Within DFT (PBEsol), a neutral Hf vacancy in Ti2HfCN2 (Imm2) (30-atom cell) is found to have a near-Fermi-level density of states (DOS, window half-width ≈ 0.4 eV) of 0.271 states/eV per atom.
Within DFT (PBEsol), PdTeSe (P2_13) is found to have a near-Fermi-level density of states (DOS, window half-width ≈ 0.4 eV) of 0.536 states/eV per atom and an energy relative to the composition-weighted average of PdTe2 and PdSe2 in their Pa-3 forms of -4.575 meV per atom.
Within DFT (PBEsol), CoTe (P6_3/mmc) is found to have a near-Fermi-level density of states (DOS, window half-width ≈ 0.4 eV) of 0.979 states/eV per atom.
Within DFT (PBEsol), a V_Sr[0] center in SrCuSb (P6_3/mmc) (supercell of 24 atoms) is found to have a near-Fermi-level density of states (DOS, window half-width ≈ 0.4 eV) of 0.334 states/eV per atom.
ZrGeSi (F222) was studied in DFT (PBE), where its near-Fermi-level density of states (DOS, window half-width ≈ 0.4 eV) equals 0.334 states/eV per atom.
Vanadium replacing Ta in TaWS3Se (P3m1) (site fraction 1/4) was studied in PBE+D3(BJ), where its near-Fermi-level density of states (DOS, window half-width ≈ 0.4 eV) equals 0.339 states/eV per atom, its DOS spin polarization near E_F equals -7.53 %, its total magnetization of the cell equals 1.377 μB and its highest spin magnetic moment among all atomic sites equals 0.833 μB.
Within r2SCAN meta-GGA, a V_Mo[0] center (site 2 of 4) in ordered Hf0.75Zr0.25Mo2 (R3m) (supercell of 36 atoms) is found to have a near-Fermi-level density of states (DOS, window half-width ≈ 0.4 eV) of 0.663 states/eV per atom.
A Zr_Ti center in TiGeSi (Fdd2) (12.5% Zr doping) was studied in DFT-LDA, where its near-Fermi-level density of states (DOS, window half-width ≈ 0.4 eV) equals 0.363 states/eV per atom.
Within DFT (PBE), Mg2AgZn (Fm-3m) is found to have a near-Fermi-level density of states (DOS, window half-width ≈ 0.4 eV) of 0.282 states/eV per atom.
W7Ta (P-4m2) was studied in RPBE, where its near-Fermi-level density of states (DOS, window half-width ≈ 0.4 eV) equals 0.468 states/eV per atom.
Within DFT-LDA, a neutral Ta-on-W antisite in TaW2N3 (P-6m2) (24-atom cell) is found to have a near-Fermi-level density of states (DOS, window half-width ≈ 0.4 eV) of 0.418 states/eV per atom.
Within DFT (PBEsol), a Cu_Pd center (9-fold site) in MgCePd (P-62m) (site fraction 1/9) is found to have a near-Fermi-level density of states (DOS, window half-width ≈ 0.4 eV) of 3.115 states/eV per atom, a DOS spin polarization near E_F of 46.96 %, a total magnetization of the cell of 6.699 μB and a highest spin magnetic moment among all atomic sites of 0.629 μB.
ordered Hf2.5Ti0.5MoN2 (C2) was studied in rSCAN, where its near-Fermi-level density of states (DOS, window half-width ≈ 0.4 eV) equals 0.537 states/eV per atom.
Zr4C3N (Pm-3m) was studied in DFT (PBE), where its near-Fermi-level density of states (DOS, window half-width ≈ 0.4 eV) equals 0.217 states/eV per atom.
Within DFT (PBE), an As_Sn center (3-fold site) in Ge2Si3C3Sn2 (R3m) (site fraction 1/8) is found to have a near-Fermi-level density of states (DOS, window half-width ≈ 0.4 eV) of 0.159 states/eV per atom.
A V_Al[0] center in AlCu (P4/mmm) (32-atom supercell at +1.5% (001) epitaxial strain) was studied in DFT (PBE), where its near-Fermi-level density of states (DOS, window half-width ≈ 0.4 eV) equals 0.276 states/eV per atom.
Zr2CN (P4/mmm) was studied in r2SCAN meta-GGA, where its near-Fermi-level density of states (DOS, window half-width ≈ 0.4 eV) equals 0.247 states/eV per atom.
Bi substituting for Te in Mg3Cu2As2Te (P4/mmm) (1 in 4) was studied in DFT (PBEsol), where its near-Fermi-level density of states (DOS, window half-width ≈ 0.4 eV) equals 0.343 states/eV per atom.
Within DFT (PBE), V substituting for Hf (next to 2 C and 1 N) in Hf2Ti2CN (Pm) (12.5% V) is found to have a near-Fermi-level density of states (DOS, window half-width ≈ 0.4 eV) of 0.559 states/eV per atom.
Within PBE+D3(BJ), a Cl_S center (site 5 of 8) in ordered TiW0.5Mo0.5S4 (P3m1) (site fraction 1/24) (remark: doubtful) is found to have a near-Fermi-level density of states (DOS, window half-width ≈ 0.4 eV) of 0.223 states/eV per atom.
Within DFT (PBEsol), Rh substituting for Cu in TiCuAl3 (P3m1) (1 in 6) is found to have a near-Fermi-level density of states (DOS, window half-width ≈ 0.4 eV) of 0.583 states/eV per atom.
An Ag_Ir center in IrCuAl4 (R-3m) (site fraction 1/4) was studied in DFT (PBEsol), where its near-Fermi-level density of states (DOS, window half-width ≈ 0.4 eV) equals 0.377 states/eV per atom.
Within r2SCAN meta-GGA, an As_Ge center (site 4 of 4) in ordered Sn1.5Si1.5Ge2C (Pmm2) (25% As doping) is found to have a near-Fermi-level density of states (DOS, window half-width ≈ 0.4 eV) of 0.248 states/eV per atom.
ZrVSi4 (F222) was studied in r2SCAN meta-GGA, where its near-Fermi-level density of states (DOS, window half-width ≈ 0.4 eV) equals 0.308 states/eV per atom.